DFT results

Calculations on the cesium lithium terbium chloride Cs2LiTbCl6 (Fm-3m) with r²SCAN+rVV10 yield a ΔE(VB1–VB2) of 0.00 eV.
Calculations on tetragonal lanthanum oxide chloride with DFT-r2SCAN yield a ΔE(VB1–VB2) of 0.00 eV.
With r²SCAN+rVV10, we obtain for C4H4N2O3 (P21/c) a ΔE(VB1–VB2) of 0.00 eV.
Calculations on the lithium indium oxide Li5InO4 (P2/m) with DFT-r2SCAN yield a ΔE(VB1–VB2) of 0.08 eV.